| crystal | symmetry | system | theory | remark | result |
|---|---|---|---|---|---|
| strontium titanium oxide (SrTiO3) | P4/mmm | neutral Ti vacancy defect (Vac_Ti), biaxial ε_∥ = +1.5% on (001), 30 atoms/cell | DFT (PBEsol) | - | total spin magnetic moment of the cell 4 μ_B; maximum spin magnetic moment on a single atom 0.394 μ_B |
| CaF2 | Fm-3m | Se substituting for F, 1 in 16 | r2SCAN+D3(BJ) | - | total spin magnetic moment of the cell 1 μ_B; maximum spin magnetic moment on a single atom 0.346 μ_B |
| tungsten molybdenum sulfide (W3MoS8) | P-6m2 | neutral interstitial Cu (Cu_i), 48-site supercell | PBE+D3(BJ) | doubtful | total spin magnetic moment of the cell 0.000 μ_B; maximum spin magnetic moment on a single atom 0.000 μ_B |
| Al3AsSb2 | P3m1 | Si substitutional on Sb (Si_Sb) (site 1 of 4), 1 of 12 replaced | PBE0 | doubtful: the k-mesh, or the interpolation on it, may be too coarse | total spin magnetic moment of the cell 0.000 μ_B; maximum spin magnetic moment on a single atom 0.000 μ_B |
| Li2BiAsO6 | R3 | Si substituting for As, 1 in 4 | DFT (PBEsol) | - | total spin magnetic moment of the cell 0.999 μ_B; maximum spin magnetic moment on a single atom 0.136 μ_B |
| gallium aluminum arsenide (Ga3Al2As5) | R3m | neutral Ga-on-As antisite (Ga_As) (site 1 of 5), 40-site supercell | HSE06+D3(BJ)-ATM | doubtful | total spin magnetic moment of the cell 0.500 μ_B; maximum spin magnetic moment on a single atom 0.060 μ_B |
| silver chromium zirconium selenide (AgCrZrSe4) | P2/m | Mg substitutional on Cr (Mg_Cr), 1 of 4 replaced | DFT (PBE) | doubtful: the moment doesn't fit the electron count, so bands are partly filled on this k-mesh | total spin magnetic moment of the cell 8.295 μ_B; maximum spin magnetic moment on a single atom 2.707 μ_B |
| SbFeO3 | R3c | Sn substitutional on Sb (Sn_Sb), 1 of 6 replaced | DFT (PBEsol) | doubtful | total spin magnetic moment of the cell 0.118 μ_B; maximum spin magnetic moment on a single atom 3.596 μ_B |
| antifluorite Li2Se | Fm-3m | I substituting for Se, 1 in 16 | DFT-LDA | doubtful | total spin magnetic moment of the cell 0.066 μ_B; maximum spin magnetic moment on a single atom 0.001 μ_B |
| LiGaSSe | Pmn21 | As substitutional on Se (As_Se), 25% As substitution | r2SCAN meta-GGA | doubtful: the moment doesn't fit the electron count, so bands are partly filled on this k-mesh | total spin magnetic moment of the cell 0.500 μ_B; maximum spin magnetic moment on a single atom 0.188 μ_B |
| willemite-II Si3N4 | - | neutral Si vacancy defect (Vac_Si), 28-site supercell | r2SCAN meta-GGA | - | total spin magnetic moment of the cell 4 μ_B; maximum spin magnetic moment on a single atom 0.510 μ_B |
| Ge3Si3N8 | P-6 | C substitutional on N (C_N) (next to 3 Si), 12.5% C substitution | DFT-LDA | doubtful | total spin magnetic moment of the cell 0.111 μ_B; maximum spin magnetic moment on a single atom 0.027 μ_B |
| magnesium cadmium oxide (Mg2CdO3) | P-3m1 | N substitutional on O (N_O) (next to 3 Cd and 3 Mg), 1 of 12 replaced | r2SCAN meta-GGA | doubtful | total spin magnetic moment of the cell 1 μ_B; maximum spin magnetic moment on a single atom 0.592 μ_B |
| tantalum niobium oxide (TaNbO5) | Pm | neutral O vacancy defect (Vac_O) (next to 2 Nb), 28-site supercell | DFT-LDA | doubtful | total spin magnetic moment of the cell 0.373 μ_B; maximum spin magnetic moment on a single atom 0.117 μ_B |
| SiGe | P3m1 | Mn substitutional on Si (Mn_Si) (site 3 of 8), 1 of 24 replaced | DFT (PBEsol) | doubtful: the moment doesn't fit the electron count, so bands are partly filled on this k-mesh | total spin magnetic moment of the cell 3.246 μ_B; maximum spin magnetic moment on a single atom 3.127 μ_B |
| silver tantalum sulfide (AgTaS3) | Pnma | Ca substitutional on Ag (Ca_Ag), 12.5% Ca substitution | DFT (PBEsol) | doubtful | total spin magnetic moment of the cell 0.284 μ_B; maximum spin magnetic moment on a single atom 0.059 μ_B |
| BaSrTi2O6 | P4mm | neutral Ba vacancy, 40-atom cell | DFT (PBE) | doubtful: the moment doesn't fit the electron count, so bands are partly filled on this k-mesh | total spin magnetic moment of the cell 0.743 μ_B; maximum spin magnetic moment on a single atom 0.050 μ_B |
| molybdenum manganese silicide (MoMn2Si) | Fm-3m | neutral Si vacancy defect (Vac_Si), 32-site supercell | rev-vdW-DF2 | - | total spin magnetic moment of the cell 3.843 μ_B; maximum spin magnetic moment on a single atom 0.381 μ_B |
| FePO3 | R3m | neutral Fe vacancy defect (Vac_Fe), 40-site supercell | DFT-LDA | - | total spin magnetic moment of the cell 4 μ_B; maximum spin magnetic moment on a single atom 3.913 μ_B |
| Cs4F2ICl | P4/m | Te substitutional on Cl (Te_Cl), 1 of 4 replaced | RPBE | - | total spin magnetic moment of the cell 1 μ_B; maximum spin magnetic moment on a single atom 0.753 μ_B |
| CaMgAsBr | Pmm2 | neutral As vacancy defect (Vac_As), 32-site supercell | DFT (PBE) | - | total spin magnetic moment of the cell 0.998 μ_B; maximum spin magnetic moment on a single atom 0.042 μ_B |
| copper chromium sulfide (CuCrS2) | R3m | neutral S-on-Cu antisite (S_Cu), 28-site supercell | DFT (PBEsol) | - | total spin magnetic moment of the cell 20 μ_B; maximum spin magnetic moment on a single atom 2.529 μ_B |
| HfGeO4 | C2/c | neutral Ge vacancy defect (Vac_Ge), 24-site supercell | DFT (PBEsol) | doubtful: it relaxed to a cell whose proportions differ from the given one's by over 8% | total spin magnetic moment of the cell 4 μ_B; maximum spin magnetic moment on a single atom 0.585 μ_B |
| WZ InP | - | Pb substitutional on In (Pb_In), 1 of 18 replaced | DFT (PBE) | doubtful | total spin magnetic moment of the cell 0.249 μ_B; maximum spin magnetic moment on a single atom 0.025 μ_B |
| InGa3Se3S | P3m1 | Cd substitutional on Ga (Cd_Ga) (site 1 of 3), 8.33% Cd substitution | vdW-DF-C09 | doubtful: a missing or small moment may come from starting with too little spin, or none | total spin magnetic moment of the cell 0.000 μ_B; maximum spin magnetic moment on a single atom 0.000 μ_B |
| thallium bismuth selenide (TlBiSe2) | R-3m | neutral Bi-on-Tl antisite (Bi_Tl), 28-site supercell | PBE0 | doubtful | total spin magnetic moment of the cell 0.000 μ_B |
| rutile-type CoF2 | - | Ni substitutional on Co (Ni_Co), 1 of 8 replaced | DFT (PBEsol) | - | total spin magnetic moment of the cell 1 μ_B; maximum spin magnetic moment on a single atom 2.566 μ_B |
| In3GaAs4 | Amm2 | neutral As vacancy (next to 1 Ga and 3 In), 32-atom cell | DFT (PBEsol) | doubtful | total spin magnetic moment of the cell 0.251 μ_B; maximum spin magnetic moment on a single atom 0.018 μ_B |
| ScIn2AlN4 | C2/m | neutral N interstitial, 32-atom cell | r2SCAN meta-GGA | - | total spin magnetic moment of the cell 1 μ_B; maximum spin magnetic moment on a single atom 0.277 μ_B |
| LiCuAg6O4 | C2 | N substituting for O, 1 in 8 | LDA+U | - | total spin magnetic moment of the cell 1 μ_B; maximum spin magnetic moment on a single atom 0.346 μ_B |
| Ge9Si | Cm | neutral Ge vacancy defect (Vac_Ge) (site 4 of 9), 30-site supercell | r2SCAN meta-GGA | doubtful | total spin magnetic moment of the cell 0.222 μ_B; maximum spin magnetic moment on a single atom 0.043 μ_B |
| 3R graphite (C) | - | neutral lattice vacancy (Vac_C), 32-site supercell | SCC-DFTB+LJ (tight binding) | doubtful: the moment doesn't fit the electron count, so bands are partly filled on this k-mesh | total spin magnetic moment of the cell 1.779 μ_B; maximum spin magnetic moment on a single atom 0.419 μ_B |